Simulation summary

α-cristobalite SiO₂(101) surface with 4.9 single silanol groups per nm², band of the wag of CH2 bonded to C and Si (mixed with the rock of CH3 bonded to C; one mode per cell) at the reacting site after the step O-H* + Si(nPr)(OMe)3 → O-Si(nPr)(OMe)2* + MeOH, 1.6 nm² cell
functional: r²SCAN+rVV10
remark: not checked against measurements; the product may have lower forms
IR intensity per cell from the dynamic dipole normal to the surface: 1.9 km/mol

Si(100)-(2×1)-H phase with all dimers doubly occupied as H–Si–Si–H, band of the Si-Cl stretch of Cl bonded to Si (mixed with the Si-Si stretch of Si bonded to three Cl and Si; one mode per cell) at the reacting site after the step Si-H* + SiCl4 → Si-SiCl3* + HCl, 1.2 nm² cell
functional: r²SCAN+rVV10
remark: not checked against measurements; this method's intensities are noisy on Si and Ge, and weak ones by twofold or more; the product may have lower forms
IR intensity per cell from the dynamic dipole normal to the surface: 25 km/mol